Q: What does r2SCAN+rVV10 give for InAlS3 [P61]?
A: The electron DOS mass is 1.16 m_e, the DOS effective mass md* for holes is 8.19 m_e, the closest approach in energy of the next band to the lowest conduction band in the vicinity of the CBM is 0.12 eV, the m*e along the lightest axis is 0.75 m_e, the maximum directional electron effective mass is 0.78 m_e and the splitting between the spin-up and spin-down conduction band minima is 0.00 eV.

Q: What does an optimally tuned hybrid (PBE-based, with a spin-orbit correction) give for V2As4O15 [P21]?
A: The min. direct gap minus Eg (optimally tuned hybrid DFT) is 0.00 eV.

Task: estimate the DFT (r2SCAN) result for tetragonal HZO [P-4m2].
Answer: electronic contribution to the dielectric constant from r2SCAN 4.90

Task: estimate the DFT (r2SCAN) result for Fe2Ni8Ge [C2/m].
Answer: maximum on-site magnetic moment 3.08 μ_B, magnetization 1.01 T, absolute DOS spin polarization at EF 49 % and FM stabilisation energy against the most favourable competing order 10 meV per magnetic atom

Q: What does PBEsol against the same mixture relaxed again give for tetragonal YIn(AsO4)2 [I-4m2] (compare: mixture)?
A: The formation energy with respect to competing phases (PBEsol) is 42 meV atom⁻¹.

Task: estimate the DFT (r2SCAN) result for Sr2PoTe [P4/nmm].
Answer: calculated band gap Eg 2.0 eV

Task: estimate the HSE06+D3 result for triclinic Sc15In16ZrS48 [P1].
Answer: mean atomic volume 22 Å3/atom

Q: What does DFT (r2SCAN) give for the hexagonal Ta3S4(12-30) surface [P63/m]?
A: The γ_surf is 0.9 J m-2.